Calculated properties

crystal  space group  system  functional  remark  result
bixbyite indium oxide  -  Au substitutional on In, charge +1, spin 1/2, on the In site with 6 O at a mean 2.18 Å, about Ci symmetry, nucleus: In with 6 O at 2.13 to 2.23 Å, 3.87 Å from the atom with the most spin, mean of 2 alike  r2SCAN on HSE06 geometries  this charge is never the stable one; the sign means little, as η is near 1  ¹¹⁵In nuclear quadrupole coupling constant -103 MHz
beta-Ga2O3  C2/m  Be on Ga's site next to In on Ga's site, charge +1, spin 1, on the Ga site with 4 O at a mean 1.84 Å and the Ga site with 6 O at a mean 2.00 Å, about C1 symmetry, nucleus: In with 6 O at 2.06 to 2.26 Å, part of the defect, 2.26 Å from the atom with the most spin  HSE06  -  ¹¹⁵In nuclear quadrupole coupling constant 228 MHz; asymmetry parameter η 0.05; N↑ − N↓ in the atom's Voronoi cell -0.004 electrons; site-projected net spin of s character (PAW sphere) -0.003 electrons; integrated p spin density inside the atomic PAW sphere -0.004 electrons; d-orbital spin population in the atom's PAW sphere 0.001 electrons